According to hybrid DFT (HSE06), Al substituting for Ge at the NiGe(010)/Ge(001) interface (1.55·10¹⁴ at./cm²) (remark: a lone dopant may differ; an idealized interface; the same calculation in r2SCAN failed its lab check) has a ΔE vs. main interface site (Ge site, Ge interior) of 1.28 eV, a substitutional impurity energy in the third atomic plane of germanium, referenced to the principal interface site of 0.98 eV, an energy difference ΔE (Ge site in the 2nd NiGe atomic plane minus main interfacial site) of 0.15 eV, a site energy for Ge-site substitution in the third atomic plane of NiGe (referenced to the main interfacial site) of 0.00 eV and a site energy when replacing germanium in the interior of NiGe, with the main interface site taken as zero of 0.23 eV. At the r2SCAN+rVV10 with HSE06 band edges level, the RbF(100)/InGaN2(100) [wurtzite (11-20)] heterointerface shows a valence band step from InGaN2 to RbF of -4.67 eV and a conduction band step from InGaN2 to RbF of 1.48 eV. At the DFT (r2SCAN) level, the crystalline Ir3Al–amorphous HfSiO4 interface, interfacial oxygen 7 nm⁻² (remark: a learned potential made the glass; this method failed its lab check) shows an effective work function (EWF) of 5.348 eV. According to r2SCAN+rVV10 with HSE06 band edges, the RbBr(100)/RhF3(10-14) heterointerface has a valence band step from RhF3 to RbBr of -0.63 eV and a conduction band step from RhF3 to RbBr of 1.53 eV. At the r2SCAN with HSE06 band edges level, Ta3Sb on SiGe(001) (remark: this method failed its lab check) shows an n-type SBH of 0.75 eV and a p-type SBH of 0.28 eV. At the r2SCAN+rVV10 level, Ni(111) on Bi2O3(010) (bismite structure) (remark: the interface didn't stay intact) shows an interfacial distance of 1.26 angstrom. According to r2SCAN+rVV10, Al(111)/MoO2(010) (remark: this method failed its lab check) has a W_sep of 2.18 J m⁻², an interfacial work of adhesion (bounded above by 2γ of the metal) of 2.06 J m⁻² and a wetting angle of 0 deg. At the r2SCAN with HSE06 band edges level, the crystalline ScVN2–amorphous Al2O3 interface, interfacial oxygen 7 nm⁻² (remark: a learned potential made the glass; doubtful) shows a p-type SBH of 4.23 eV. According to r2SCAN with HSE06 band edges, HfH2 on α-Ga2O3(0001) (remark: this method failed its lab check) has an n-type SBH of 0.14 eV and a p-type SBH of 4.49 eV. According to r2SCAN+rVV10, a rhombohedral Al2O3(01-12)/Mo(100) stack (remark: an idealized interface; this method failed its lab check) has an inverse interfacial capacitance density including ionic relaxation of -1.1 m²/F and a ΔEOT in the static (relaxed-ion) limit of -0.4 angstrom. At the r2SCAN+rVV10 level, P63/mmc TiSe(10-10) on P-3m1 HfSe2(0001) shows a shortest interfacial contact distance of 3.38 angstrom and an interfacial dipole energy of -1.07 eV. According to DFT (r2SCAN), Ta3Sc on amorphous ZrO2 (remark: a learned potential made the glass) has a vacuum work function of the electrode cleaved from the insulator of 3.325 eV and a work of adhesion Wad for rigid separation of 4.277 J m⁻². At the DFT (r2SCAN) level, the Nb5Si3/Si(100) contact, with P segregation shows a specific interface energy γi of 1.35 J m⁻². At the r2SCAN+rVV10 level, P63/mmc Nb2AlC(0001) on P63/mmc AuSn(10-10) shows a W_sep of 3.21 J m⁻², a shortest interfacial contact distance of 2.83 angstrom and a work function difference (Nb2AlC minus AuSn) of 0.34 eV. At the r2SCAN+rVV10 with HSE06 band edges level, WSi2N4 monolayer/Zn(0001) (remark: this method failed a lab check: a barrier's change between two contacts, against spectra) shows an n-type SBH of 0.962 eV and a p-type SBH of 1.732 eV. At the r2SCAN+rVV10 level, Cu(111) on In2O3(0001) (corundum structure) shows an interfacial distance of 2.00 angstrom. At the r2SCAN+rVV10 level, a Lu(10-10)/rhombohedral LaAlO3(01-12) stack shows a shortest interfacial contact distance of 2.02 angstrom. At the a dielectric-dependent hybrid with spin–orbit coupling level, Ba0.5Pb0.5SnO3/LaGa0.25Y0.75O3, coherently strained to (001)-oriented Ba0.5Pb0.5SnO3 shows a valence band step from LaGa0.25Y0.75O3 to Ba0.5Pb0.5SnO3 of 0.053 eV, a computed Eg(Ba0.5Pb0.5SnO3) of 3.025 eV and a computed Eg(LaGa0.25Y0.75O3) of 6.381 eV. According to DFT (r2SCAN), ZrGa on AlN(000-1) has a specific interface energy γi of 1.94 J m⁻². At the r2SCAN+rVV10 with HSE06 band edges level, the SrNb2O6(010)/cubic ZnS(110) heterointerface shows a valence band step from ZnS to SrNb2O6 of -1.85 eV and a conduction band step from ZnS to SrNb2O6 of -0.74 eV. According to r2SCAN with hybrid band edges, amorphous Sc0.8Ti0.2O1.6 on GaN (remark: a learned potential made the glass) has a valence-edge offset (barrier for holes) of 0.878 eV. At the r2SCAN+rVV10 level, a SiO2(101) [P4_12_12]/GaSe monolayer stack (remark: this method missed its lab check) shows an out-of-plane static permittivity of the film's bulk crystal of 4.01 and a high-frequency relative permittivity ε∞ of the film's bulk crystal along the interface normal of 2.25. At the r2SCAN+rVV10 level, an YSi(001)/Sc2O3(110) stack shows a shortest interfacial contact distance of 2.21 angstrom and an interfacial dipole energy of 1.01 eV. At the r2SCAN+rVV10 with HSE06 band edges level, V(110)/Y2SiO5(001) shows an n-type SBH of 2.13 eV.